dissociation of adsorbed SiClF3 into adsorbed SiClF2 and F on Si/Ti-terminated C54 TiSi2(131) (a < b < c setting)
functional: RPBE//rev-vdW-DF2
remark: DFT didn't follow the whole path
activation barrier from the adsorbed reactant: 0.44 eV
energy of the transition state relative to the gas-phase reactant: 0.41 eV

reaction MoCp(CO)2(NO)* → MoCp(CO)(NO)* + CO* on Mo(110) precovered with 11.4 H per nm², 1.75 nm² surface supercell
functional: rev-vdW-DF2
remark: this method missed its lab check on clean surfaces' barriers; an adsorbed state may be short-lived; the barrier may be too high, as the path starts above the reactants' lowest state
activation barrier from the adsorbed reactant: 1.14 eV

H-transfer step from adsorbed CH3NHCH2CH2 to the Ni(111) surface, CH3NHCH2CH2* → CH3NHCH2CH* + H*
functional: r²SCAN+rVV10//rev-vdW-DF2
remark: the same calculation in rev-vdW-DF2 missed its lab check
activation barrier from the adsorbed reactant: 0.45 eV

the reaction cyclo[CH(SiH3)CHCHCHCH]* → (Cp)* + SiH3* on Si-terminated CoSi2(111)
functional: RPBE//rev-vdW-DF2
remark: the reactant is unbound in this method, so this means little
activation barrier from the adsorbed reactant: 0.98 eV

H elimination from cyclo[CH2CHCHCHCHCH]* to give C6H6* and H* on the (10-15) facet of Ru
functional: rev-vdW-DF2
remark: this method missed its lab check
activation barrier from the adsorbed reactant: 0.32 eV

elementary step BH2OC(CH3)(CHC(CH3)(O))(ads) → acac(ads) + BH2(ads) on the Rh(111) surface, acac: acetylacetonate
functional: rev-vdW-DF2
remark: this method missed its lab check
activation barrier from the adsorbed reactant: 0.57 eV
energy of the transition state relative to the gas-phase reactant: -1.27 eV

reaction CCCC* → CCC* + C* on Al-terminated θ-CuAl2(001)
functional: rev-vdW-DF2
remark: this method missed its lab check; a much lower path may exist
activation barrier from the adsorbed reactant: 1.39 eV

elementary step CHCC* → CH* + C2* on NiAl(110) with mixed Al/Ni termination
functional: r²SCAN+rVV10//rev-vdW-DF2
remark: the same calculation in rev-vdW-DF2 missed its lab check
activation barrier from the adsorbed reactant: 1.33 eV

surface reaction Al(CH3)_ad → Al_ad + CH3_ad on Co(0001)
functional: RPBE//rev-vdW-DF2
activation barrier from the adsorbed reactant: 1.63 eV

the reaction Ir(C2H4)(Cp)* → Ir(C2H4)* + (Cp)* on Si-terminated IrSi(011) (axes b < a < c)
functional: r²SCAN+rVV10//rev-vdW-DF2
remark: the same calculation in rev-vdW-DF2 missed its lab check
activation barrier from the adsorbed reactant: 0.56 eV

the reaction CH3N* → CH2N* + H* on Mo/Si-terminated tetragonal MoSi2(110)
functional: r²SCAN+rVV10//rev-vdW-DF2
remark: the same calculation in rev-vdW-DF2 missed its lab check
activation barrier from the adsorbed reactant: 0.84 eV

reaction RuO4* → RuO3* + O* on Al-terminated RuAl(100) precovered with 6.5 CH3 per nm², 1.07 nm² surface supercell
functional: optB88-vdW//rev-vdW-DF2
remark: the same calculation in rev-vdW-DF2 missed its lab check on clean surfaces' barriers; the surface itself rearranges; the layer rearranges into a higher form than its reference, and a lower one may exist; the barrier may be too high, as the path starts above the reactants' lowest state; the saddle has no imaginary mode on a rigid slab
activation barrier from the adsorbed reactant: 1.08 eV

the reaction Al(CH3)3Cl* → Al(CH3)3* + Cl* on Al-terminated Al3Ta(110)
functional: RPBE//rev-vdW-DF2
remark: only an estimate, as no saddle converged
activation barrier from the adsorbed reactant: 0.25 eV

dissociation of adsorbed MoO(OH)Cl2 into MoO2Cl2* and H* on Si-terminated Mo5Si3(110)
functional: optB88-vdW//rev-vdW-DF2
remark: the same calculation in rev-vdW-DF2 missed its lab check; a bond is so stretched that an adsorbate may be little more than its pieces; a lower path, on which other bonds change too, may exist; the barrier may be far too high, as the path may not begin at the reactant's lowest pose
activation barrier from the adsorbed reactant: 1.55 eV

decomposition SiClI3* → SiI3* + Cl* over Si-terminated PtSi(011), indexed with b < a < c
functional: rev-vdW-DF2
remark: this method missed its lab check; a pose with a barely broken bond is lower; the path may rise further; it probably has a faster way to split; only an estimate, as no saddle converged
activation barrier from the adsorbed reactant: 0.02 eV

dissociation of adsorbed SiH2Cl2 into SiHCl2* and H* on Si-terminated NbSi2(10-12)
functional: rev-vdW-DF2
remark: this method missed its lab check
activation barrier from the adsorbed reactant: 0.02 eV
energy of the transition state relative to the gas-phase reactant: -0.92 eV

the reaction CH3CH2CH2* → CH3CH2CH* + H* on Ni/Si-terminated NiSi(111)
functional: optB88-vdW//rev-vdW-DF2
remark: the same calculation in rev-vdW-DF2 missed its lab check; the barrier may be too low, as DFT didn't follow the whole path
activation barrier from the adsorbed reactant: 1.42 eV

reaction Pt(MeCp)* → Pt* + (MeCp)* on Pt(111)
functional: optB88-vdW//rev-vdW-DF2
remark: the same calculation in rev-vdW-DF2 missed its lab check
activation barrier from the adsorbed reactant: 0.71 eV

CH2CCHCCH2(ads) → CH2CCHCCH(ads) + H(ads) on RhAl(110) with mixed Al/Rh termination
functional: r²SCAN+rVV10//rev-vdW-DF2
remark: the same calculation in rev-vdW-DF2 missed its lab check; the barrier may be far too high, as the path may not begin at the reactant's lowest pose
activation barrier from the adsorbed reactant: 0.78 eV

conversion of SiCl* to Cl* + Si* on a δ-Ni2Si(100) slab terminated by its Ni layer (bulk axes b < a < c)
functional: r²SCAN+rVV10//rev-vdW-DF2
remark: the same calculation in rev-vdW-DF2 missed its lab check; the saddle is mainly another motion than the bond's breaking
activation barrier from the adsorbed reactant: 0.32 eV

decomposition step of surface-bound cyclic CCHCH(O)CHCHCH to cyclic CCH(O)CHCCHCH plus adsorbed H on W(110)
functional: rev-vdW-DF2
remark: this method missed its lab check
activation barrier from the adsorbed reactant: 1.11 eV

reaction iPr-amd* → CH3CH(CH2)NC(CH3)NCH(CH3)CH3* + H* on Al/Co-terminated CoAl(110), iPr-amd: N,N'-diisopropylacetamidinate
functional: r²SCAN+rVV10//rev-vdW-DF2
remark: the same calculation in rev-vdW-DF2 missed its lab check; the program warned about an electronic state; the slab's lower magnetic state isn't used
activation barrier from the adsorbed reactant: 0.28 eV

the reaction Ru(Me-amd)2(CO)* → Ru(Me-amd)(CO)* + Me-amd* on Ru/Si-terminated CsCl-type RuSi(110), Me-amd: N,N'-dimethylacetamidinate
functional: optB88-vdW//rev-vdW-DF2
remark: the same calculation in rev-vdW-DF2 missed its lab check
activation barrier from the adsorbed reactant: 0.55 eV

bond scission step MoNF4* → MoF4* + N* on the Mo/N-terminated (001) facet of β-Mo2N
functional: rev-vdW-DF2
remark: this method missed its lab check
activation barrier from the adsorbed reactant: 1.52 eV

the reaction AlH(CH3)* → Al(CH3)* + H* on Al-terminated Al3Ti(110)
functional: RPBE//rev-vdW-DF2
activation barrier from the adsorbed reactant: 0.38 eV

reaction C2H4* → 2 CH2* on Si-terminated ZrSi2(021) (axes c < a < b)
functional: optB88-vdW//rev-vdW-DF2
remark: the same calculation in rev-vdW-DF2 missed its lab check
activation barrier from the adsorbed reactant: 0.70 eV
energy of the transition state relative to the gas-phase reactant: -0.48 eV

RhCl* → Rh* + Cl* dissociation on Si-terminated RhSi(011) (MnP type, axes b < a < c)
functional: RPBE//rev-vdW-DF2
activation barrier from the adsorbed reactant: 0.24 eV

reaction Ti(N(CH3)2)3(Cp)* → Ti(N(CH3)2)2(Cp)* + N(CH3)2* on N/Ti-terminated TiN(100)
functional: optB88-vdW//rev-vdW-DF2
remark: the same calculation in rev-vdW-DF2 missed its lab check
activation barrier from the adsorbed reactant: 1.00 eV
energy of the transition state relative to the gas-phase reactant: -0.13 eV